First-principles data

Task: estimate the PET-MAD-S 1.6 (machine-learned potential) result for the (101) surface of Zn2GeS4 (space group I-42m) (14.0 Å film).
Answer: surface energy γ 0.37 J m⁻²